DFT results

At the RPBE level, Sb_3/O-TiN(111) (full O layer on the next N sites) (most stable structure located, not reacted with the substrate) (remark: the same calculation in r2SCAN+rVV10 missed its lab check; an idealized termination) shows a cluster binding energy per atom vs. separated adatoms on the surface (positive = bound) of 1.58 eV, an energy to remove one atom from the cluster as an isolated adatom of 2.71 eV and an average energy per atom needed to remove all atoms of the cluster from the surface to vacuum as free atoms of 1.81 eV. At the rev-vdW-DF2 level, Re_3 cluster on Si(100)-(2×1) with H on both dimer atoms, one apiece (putative global minimum, including any reaction with the surface) (remark: the same calculation in r2SCAN+rVV10 missed its lab check; an atom lies within the surface; may include a change of the surface itself; it reacts with the surface, and a lower structure may well be missing) shows a cluster binding energy per atom vs. separated adatoms on the surface (positive = bound) of 0.72 eV. According to rev-vdW-DF2, a 3-atom Ta cluster on bare β-Si3N4(0001) (lowest form found, unreacted with the surface) (remark: the same calculation in r2SCAN+rVV10 missed its lab check; the intact adatom is only metastable; rests on an intact structure that is metastable against reacting with the surface; the surface is metastable, as it has a lower form) has a cluster binding energy per atom vs. separated adatoms on the surface (positive = bound) of -0.64 eV.